{"formula": "Cs6Au3ClF2", "sg": "C2/m", "xc": "r2SCAN+rVV10", "calculated band-gap energy [eV]": 1.94}
{"formula": "monoclinic Ca3Si2As4", "sg": "P2_1/c", "xc": "DFT-HSE06", "calculated band-gap energy [eV]": 1.43}
{"formula": "monoclinic Cu2ZnSiSe3S", "sg": "Cm", "xc": "DFT-HSE06", "calculated band-gap energy [eV]": 1.78}
{"formula": "triclinic SmMoO4Br", "sg": "P-1", "xc": "DFT-r2SCAN", "remark": "4f levels left out", "calculated band-gap energy [eV]": 2.16}
{"formula": "trigonal Ag5HgSbO6", "sg": "P-31c", "xc": "DFT-HSE06", "calculated band-gap energy [eV]": 0.67}
{"formula": "trigonal Ba3LaTi2O9", "sg": "P-3m1", "xc": "DFT-r2SCAN", "calculated band-gap energy [eV]": 0.00}
{"formula": "orthorhombic Ce2OSBr2", "sg": "Pmc2_1", "xc": "DFT-HSE06", "calculated band-gap energy [eV]": 2.62}
{"formula": "trigonal TaVBr6", "sg": "P-31m", "xc": "DFT-HSE06", "calculated band-gap energy [eV]": 1.14}